Calculated properties

When a neutral B interstitial in Sc2Pd2Ag [P4/mbm] (30-atom cell, from the pure elements) is calculated with PBEsol, the formation energy E$_f$ is 0.94 eV.
We ran BEEF-vdW on the (010) surface of LaCo2Ga5 [Immm] (17.1 Å film) and found that its calculated band-gap energy is 0.00 eV.
We ran PBEsol on AgZnAlTe3 [P1] and found that its effective mass of electrons is 0.09 m0.
We ran HISS on the (001) surface of Ru$_2$CoAl$_2$ [I4/mmm, #139] (t$_{film}$ = 7.0 Å) and found that its DOS near E$_F$ (about ±0.2 eV) is 0.272 states/eV per atom, its DOS spin polarization near E$_F$ is -5.43 % and its largest on-site spin moment is 2.416 μ_B.
When Pt substituting for Pd in Pd2Cu13 [P-1] (1 in 4) is calculated with r2SCAN+SOC (remark: doubtful: it includes the strain energy of another functional's geometry), the substitution energy E$_{sub}$ is -0.18 eV.
We ran r2SCAN on the (110) surface of W2Pt3Pd [Pmm2] (4.5 Å film) and found that its mean nearest-neighbour distance is 2.598 Å, its slab thickness between the outermost nuclei is 2.374 Å and its closest atom–atom distance is 2.466 Å.
We ran SevenNet-0 (machine-learned potential) on a neutral Ni-on-Cu antisite (site 1 of 2) in Zr2RhNiCu2In2 [P-4m2] (32-atom cell, from the pure elements) (remark: doubtful: it relaxed to a cell whose proportions differ from the given one's by over 8%) and found that its formation energy E$_f$ is -0.49 eV.
We ran HSE06 on Sn substituting for Al (next to 4 P) in Ga3Al2P4Sb [Cm] (1 in 6) (remark: doubtful: it includes the strain energy of another functional's geometry) and found that its substitution energy E$_{sub}$ is 2.52 eV.
We ran r2SCAN+SOC on La$_6$GeSe$_5$ [C2/m, #12] and found that its DOS near E$_F$ (about ±0.4 eV) is 0.492 states/eV per atom.
When Ag2Pt3Cu3 [R-3m] is calculated with EAM (force field), the Debye temperature from elastic constants is 269.0 K.
When YGaI2Cl2 [P-1] is calculated with DD-r2SCANH, the calculated band-gap energy is 3.44 eV.
We ran PBEsol on NaIrS$_2$ [P-3m1, #164] and found that its formation energy is -0.75 eV per atom.